First-principles data

formula & space group & system & functional & remark & axial ⁹¹Zr hyperfine coupling b (A∥ = a + 2b) [MHz] \\
\hline
monoclinic zirconia & P2$_{1}$/c, #14 & fluorine–niobium defect pair ($\mathrm{F_{O}}$–$\mathrm{Nb_{Zr}}$), charge +1, spin 1/2, on the O site with 3 Zr at a mean 2.09 Å, about C1 symmetry, nucleus: Zr with 7 O at 2.05 to 2.26 Å, 3.4 Å from the atom with the most spin & PBEsol on HSE06 geometries & hardly checked against measurements for such a metal; the isotropic part lacks core polarization & -0.64 \\